compound, symmetry, system, method, result
Zn2Ag4ScYSr2, "C222, orthorhombic", -, WC, electronic density of states near the Fermi level (within about 0.2 eV) 0.906 states/eV per atom
VWIrPt, Pmmm, -, vdW-DF-cx, electronic density of states near the Fermi level (within about 0.2 eV) 0.534 states/eV per atom; mean Fermi speed 5.668 10⁵ m/s
AuCd-type PtNb, -, "+3.6% shear, axes [010] and [001]", PBEsol, electronic density of states near the Fermi level (within about 0.2 eV) 0.851 states/eV per atom; mean Fermi speed 4.044 10⁵ m/s; E(ε) − E(0) 5.191 meV per atom; shear stress 2.892 GPa
ordered Hf0.75Zr0.25N, "Pmm2, orthorhombic", -, r2SCAN+rVV10, electronic density of states near the Fermi level (within about 0.2 eV) 0.255 states/eV per atom